First-principles data

MeCHO adsorbed on amorphous SiO2 with 4.1 F per nm², coverage 0.69 per nm², intact / r²SCAN+rVV10 (remark: not checked against measurements; one small patch, and a learned potential made the glass; the surface is metastable, as it has a lower form; at best metastable, as a reacted form is lower in r2SCAN+rVV10) / adsorption energy (negative if bound) -0.55 eV
MoOCl<sub>4</sub> adsorbed on the Ir(111)(2×2)-O surface with O in fcc hollows at 1/4 ML, coverage 0.98 per nm², intact / rev-vdW-DF2 (remark: not checked against measurements; at best metastable, as a reacted form is lower in r2SCAN+rVV10) / adsorption energy (negative if bound) -1.82 eV
Ta(NtBu)(NEt2)3 adsorbed on bare Si(100), with buckled dimers (p(2×2)), coverage 0.42 per nm², intact / rev-vdW-DF2//r²SCAN+rVV10 (remark: the same calculation in r2SCAN+rVV10 missed its lab check; at best metastable, as a reacted form is lower in r2SCAN+rVV10) / adsorption energy (negative if bound) -3.02 eV
c-[C(C(CH<sub>2</sub>)(CH<sub>3</sub>))CHCHC(CH<sub>3</sub>)CHCH] adsorbed on Ru(10-11) / RPBE//rev-vdW-DF2 (remark: the same calculation in rev-vdW-DF2 missed its lab check) / adsorption energy (negative if bound) -1.53 eV / formation energy (against CH4(g) and H2(g)) 9.72 eV
Y(EtCp)3 adsorbed on hydroxylated α-Al2O3(0001), with 15.3 bridging OH per nm², coverage 0.73 per nm², intact / HSE06-D3//r²SCAN+rVV10 (remark: not checked against measurements) / adsorption energy (negative if bound) -1.26 eV
CH<sub>3</sub>C(CH<sub>2</sub>)OH/Mo(110) adsorption system / rev-vdW-DF2 (remark: this method missed its lab check) / adsorption energy (negative if bound) -1.89 eV / formation energy (against CH4(g), H2O(g) and H2(g)) 1.46 eV
SiH<sub>3</sub>(NiPr<sub>2</sub>)* on hexagonal La<sub>2</sub>O<sub>3</sub>(0001) hydroxylated to 10.0 OH per nm², coverage 0.83 per nm², intact / ωB97M-V//r²SCAN+rVV10 (remark: not checked against measurements; one of several forms of this termination; the surface is metastable, as it has a lower form) / adsorption energy (negative if bound) -1.00 eV
3-hexyne adsorbed on amorphous Si3N4 with 4.3 NH2 and 4.3 NH per nm², coverage 0.86 per nm², intact / HSE06-D3//r²SCAN+rVV10 (remark: not checked against measurements; one small patch, and a learned potential made the glass; the surface is metastable, as it has a lower form; at best metastable, as a reacted form is lower in r2SCAN+rVV10) / adsorption energy (negative if bound) -0.83 eV
hydroxylated monoclinic HfO<sub>2</sub>(-111) (2.3 terminal OH and 2.3 bridging OH per nm²) with adsorbed MoOCl<sub>4</sub>, coverage 0.76 per nm², intact / RPA@PBEsol//r²SCAN+rVV10 (remark: not checked against measurements; partly dissociated, with a bond stretched by over 18%; a bond of the surface opens) / adsorption energy (negative if bound) -2.42 eV
Ta(NMe2)5 adsorbed on TiN(111), with a full layer of O in the places of the next N, coverage 0.68 per nm², intact / rev-vdW-DF2 (remark: not checked against measurements; partly dissociated, with a bond stretched by over 18%; an idealized termination; a bond of the surface opens) / adsorption energy (negative if bound) -1.63 eV